First-principles data

According to rev-vdW-DF2, the band of the O-H stretch of weakly hydrogen-bonded OH bonded to Si (the higher in wavenumber of 2 such; 3 modes per cell) at the reacting site before the step O-H* + HfCl4 → O-HfCl3* + HCl on OH-terminated α-cristobalite SiO2(101) with 4.9 single Si-OH groups per nm² (1.6 nm² per periodic cell) has a d_avg of the bonds involved in the stretching mode of 0.976 Å.